Simulation summary

Crystal  Space group  System  Functional  Remark  Result
tetragonal AlAg2MgBa  No. 119  -  PBEsol  -  N(E) within ~0.2 eV of EF 0.567 states/eV per atom; polycrystalline shear modulus in the Voigt-Reuss-Hill approximation 14.63 GPa; Young's modulus (Voigt–Reuss–Hill average) 39.92 GPa; C11 63.53 GPa; C12 41.74 GPa; C13 42.73 GPa
HfCuZn2  F-43m  -  HSE12  -  N(E) within ~0.2 eV of EF 0.254 states/eV per atom; avg. Fermi velocity vF 9.361 10⁵ m/s; polycrystalline shear modulus in the Voigt-Reuss-Hill approximation 46.61 GPa; Young's modulus (Voigt–Reuss–Hill average) 123.5 GPa; C11 151.9 GPa; C12 99.73 GPa
monoclinic MoOBr2I2  No. 12  biaxially strained by +1.5% in the (001) plane  r2SCAN+rVV10  -  N(E) within ~0.2 eV of EF 0.227 states/eV per atom; ΔE vs. the undeformed cell 4.964 meV per atom; mean biaxial stress (tension positive) 1.889 GPa
tetragonal In5CuY  No. 123  -  r2SCAN  -  N(E) within ~0.2 eV of EF 0.382 states/eV per atom
Pt2IrZn  Cmmm  on the lattice of Pt2NiZn  HSE12s  -  N(E) within ~0.2 eV of EF 0.431 states/eV per atom; avg. Fermi velocity vF 7.167 10⁵ m/s
trigonal Sn2Au2LaBa  No. 164  +1% uniaxial deformation along [0001]  PBEsol  -  N(E) within ~0.2 eV of EF 0.462 states/eV per atom; ΔE vs. the undeformed cell 0.228 meV per atom; uniaxial stress (tension positive) 0.379 GPa
orthorhombic Al4NAs3  No. 38  -  HSEsol  doubtful: the average over energy may be far from the value at the Fermi level itself, and can even change the other way  N(E) within ~0.2 eV of EF 0.039 states/eV per atom
orthorhombic SnCu2S3  No. 44  P = 3 GPa  r2SCAN+SOC  -  N(E) within ~0.2 eV of EF 0.034 states/eV per atom
tetragonal PdNiTi4  No. 123  -  mBEEF  -  N(E) within ~0.2 eV of EF 0.678 states/eV per atom
tetragonal Ti4Se5  No. 87  -  HSE06  -  N(E) within ~0.2 eV of EF 0.520 states/eV per atom
trigonal Cr2SiMoC4  No. 156  -  r2SCAN  -  N(E) within ~0.2 eV of EF 0.363 states/eV per atom; DOS spin polarization near EF 67.79 %; maximum local spin moment 1.950 μ_B
tetragonal CuAuV3  No. 107  -  HSE06  -  N(E) within ~0.2 eV of EF 0.570 states/eV per atom
orthorhombic Al3ZnSc2  No. 25  -  GAM  -  N(E) within ~0.2 eV of EF 0.465 states/eV per atom
rhombohedral Sc3S2  No. 166  uniaxial [0001] strain of +2.4%, laterally clamped  HSE06  -  N(E) within ~0.2 eV of EF 0.576 states/eV per atom
tetragonal NiIrYP2  No. 119  -  HSE06  -  N(E) within ~0.2 eV of EF 0.422 states/eV per atom; C11 257.2 GPa; C12 85.58 GPa; C13 150.6 GPa; C33 304.3 GPa; C44 87.75 GPa
trigonal Zn2AgAu2Ca  No. 164  biaxially strained by -3% in the (0001) plane  PBEsol  -  N(E) within ~0.2 eV of EF 0.372 states/eV per atom; ΔE vs. the undeformed cell 18.07 meV per atom; mean biaxial stress (tension positive) -5.452 GPa
GaZn5  P-6m2  -  PBEsol  -  N(E) within ~0.2 eV of EF 0.240 states/eV per atom; intraband plasma frequency ωp (isotropic average) 8.619 eV; in-plane Drude plasma frequency 8.314 eV; Drude plasma energy ħω_p along the c axis 9.199 eV; directionally averaged resistivity–mean free path product 8.882 10⁻¹⁶ Ω m²; bulk resistivity × MFP, basal plane 9.099 10⁻¹⁶ Ω m²
tetragonal NiMo2  No. 140  -  BEEF-vdW  -  N(E) within ~0.2 eV of EF 1.105 states/eV per atom; polycrystalline shear modulus in the Voigt-Reuss-Hill approximation 88.98 GPa; Young's modulus (Voigt–Reuss–Hill average) 237.1 GPa; C11 345.3 GPa; C12 206.8 GPa; C13 165.5 GPa
cubic In3AlTe4  No. 221  -  LDA  doubtful  N(E) within ~0.2 eV of EF 0.360 states/eV per atom
MnP-type NiSi  No. 62  biaxially strained by +1% in the (100) plane  r2SCAN  doubtful  N(E) within ~0.2 eV of EF 0.242 states/eV per atom
hexagonal RuB  No. 187  -  r2SCAN+SOC  -  N(E) within ~0.2 eV of EF 0.263 states/eV per atom
tetragonal RuSi  No. 129  in the PtSi lattice  OFR2  -  N(E) within ~0.2 eV of EF 0.792 states/eV per atom; avg. Fermi velocity vF 3.179 10⁵ m/s; DOS spin polarization near EF 8.88 %; maximum local spin moment 0.476 μ_B
Hf2AlO  P63/mmc  -  LDA  -  N(E) within ~0.2 eV of EF 0.538 states/eV per atom
cubic WNb  No. 227  -3% uniaxial deformation along [001]  rSCAN  -  N(E) within ~0.2 eV of EF 0.619 states/eV per atom; avg. Fermi velocity vF 7.557 10⁵ m/s; ΔE vs. the undeformed cell 15.37 meV per atom; uniaxial stress (tension positive) -9.703 GPa
tetragonal Au2NbTaLa  No. 119  -  LDA  -  N(E) within ~0.2 eV of EF 1.276 states/eV per atom
cubic InCuAuZr  No. 216  in the ZrIrCuIn lattice  HSE03  -  N(E) within ~0.2 eV of EF 0.315 states/eV per atom; avg. Fermi velocity vF 7.311 10⁵ m/s
YZn2Ge  P4/mmm  -  SCAN+rVV10  -  N(E) within ~0.2 eV of EF 0.264 states/eV per atom; avg. Fermi velocity vF 9.703 10⁵ m/s
cubic Ti3HfCN3  No. 221  -  LDA  -  N(E) within ~0.2 eV of EF 0.333 states/eV per atom; polycrystalline shear modulus in the Voigt-Reuss-Hill approximation 215.5 GPa; Young's modulus (Voigt–Reuss–Hill average) 524.4 GPa; C11 692.8 GPa; C12 115.9 GPa; C44 177.1 GPa
tetragonal Ni2TiB2  No. 139  -  rVV10  -  N(E) within ~0.2 eV of EF 0.597 states/eV per atom
PtNiGe2Si2  R-3m  -1.2% uniaxial strain along [0001]  r2SCAN+SOC  -  N(E) within ~0.2 eV of EF 0.313 states/eV per atom
tetragonal MnWV2Ta2  No. 99  -  HISS  -  N(E) within ~0.2 eV of EF 0.590 states/eV per atom
cubic GaAuLaMg  No. 216  -  LDA  doubtful  N(E) within ~0.2 eV of EF 0.461 states/eV per atom